[r2SCAN] SrCaGa4O8 (Imm2): electric field gradient Vzz at Sr = -6.94 ×10²¹ V/m², quadrupole asymmetry parameter for strontium = 0.59, Sr quadrupolar coupling constant CQ (absolute value) = 51.2 MHz, max. NQR freq. (Sr) = 8.28 MHz, electric field gradient Vzz at Ca = -2.81 ×10²¹ V/m², quadrupole asymmetry parameter for calcium = 0.62
[r2SCAN+rVV10] CsBa2SnS4Cl (P21/c): electric field gradient Vzz at Cl = -0.97 ×10²¹ V/m², quadrupole asymmetry parameter for chlorine = 0.40, Cl quadrupolar coupling constant CQ (absolute value) = 1.93 MHz, max. NQR freq. (Cl) = 0.988 MHz
[r2SCAN] La2RhPd3Si4 (P-4m2): electric field gradient Vzz at La = 3.23 ×10²¹ V/m², quadrupole asymmetry parameter for lanthanum = 0.52, La quadrupolar coupling constant CQ (absolute value) = 16.1 MHz, max. NQR freq. (La) = 3.35 MHz, electric field gradient Vzz at Rh = -3.71 ×10²¹ V/m², quadrupole asymmetry parameter for rhodium = 0.00
[r2SCAN] Sr2Ru2GeN (Immm): electric field gradient Vzz at N = -4.39 ×10²¹ V/m², quadrupole asymmetry parameter for nitrogen = 0.29, N quadrupolar coupling constant CQ (absolute value) = 2.17 MHz, max. NQR freq. (N) = 1.79 MHz
[r2SCAN] Hf2MoAl3 (R-3m): electric field gradient Vzz at Hf = 13.6 ×10²¹ V/m², quadrupole asymmetry parameter for hafnium = 0.00, Hf quadrupolar coupling constant CQ (absolute value) = 1105 MHz, max. NQR freq. (Hf) = 237 MHz, electric field gradient Vzz at Mo = 7.16 ×10²¹ V/m², quadrupole asymmetry parameter for molybdenum = 0.00
[r2SCAN+rVV10] CsRbZnI4 (P21/m): electric field gradient Vzz at Cs = 2.28 ×10²¹ V/m², quadrupole asymmetry parameter for cesium = 0.32, Cs quadrupolar coupling constant CQ (absolute value) = 0.189 MHz, max. NQR freq. (Cs) = 0.040 MHz, electric field gradient Vzz at Rb = -2.07 ×10²¹ V/m², quadrupole asymmetry parameter for rubidium = 0.92
[r2SCAN+rVV10] Hg2ZnCl6 (C2/c): electric field gradient Vzz at Zn = -6.62 ×10²¹ V/m², quadrupole asymmetry parameter for zinc = 0.28, Zn quadrupolar coupling constant CQ (absolute value) = 19.5 MHz, max. NQR freq. (Zn) = 5.77 MHz
[r2SCAN+rVV10] Y8GeP3Te4 (R-3m): electric field gradient Vzz at Ge = 0.78 ×10²¹ V/m², quadrupole asymmetry parameter for germanium = 0.00, Ge quadrupolar coupling constant CQ (absolute value) = 3.69 MHz, max. NQR freq. (Ge) = 0.616 MHz, electric field gradient Vzz at P = -0.44 ×10²¹ V/m², quadrupole asymmetry parameter for phosphorus = 0.64